tetragonal lanthanum aluminum germanide [I41md], (001) slab, top layer a half layer of La, then Al by DFT-r2SCAN → work function 2.97 eV
BaAl4O7 [Pnma], K on Ba's site by r2SCAN with HSE06 band edges (remark: further charges may be stable) → zero phonon line (electron capture at charge 0) 4.44 eV, relaxation energy (electron capture at charge 0) 1.43 eV, mean phonon energy (electron capture at charge 0) 71 meV, lower bound on the Huang Rhys factor (electron capture at charge 0) 20.3, classical barrier to nonradiative capture (electron capture at charge 0) 1.58 eV, emission peak if radiative (electron capture at charge 0) 3.01 eV
cotunnite-type calcium fluoride, point defect V_F, 4c (0.48, 0.25, 0.84) by DD-RSH-CAM → transition level above valence band (+1/0) 10.06 eV, transition level below conduction band (+1/0) 3.57 eV, transition level above valence band (0/-1) 11.19 eV, transition level below conduction band (0/-1) 2.43 eV
titania-II [Pbcn], point defect V_O by r2SCAN with HSE06 band edges (remark: further charges may be stable) → emission width at 300 K (hole capture at charge +1) 0.57 eV
zinc-blende GeSi [F-43m], B on Si's site by DD-RSH-CAM → transition level above valence band (0/-1) 0.03 eV, transition level below conduction band (0/-1) 0.97 eV
orthorhombic cobalt arsenic sulfide [Pmn21], point defect V_S, defect formation energy minimized over growth conditions by r2SCAN with HSE06 band edges → formation energy with Fermi level at valence band top (charge 0) 2.28 eV, formation energy with Fermi level at valence band top (charge -1) 2.52 eV, formation energy with Fermi level at valence band top (charge -2) 3.52 eV, formation energy with Fermi level at valence band top (charge -3) 4.85 eV
orthorhombic lanthanum yttrium oxide [Imma], (120) slab, top layer O, then LaYO by DFT-r2SCAN → theoretical gap at face 3.39 eV
tetragonal La2ZnGa10 [I4/mmm], (001) slab, top layer a half layer of La, then Ga by DFT-r2SCAN → mean surface energy 0.98 J/m², mean tensile surface stress averaged over directions 2.0 N/m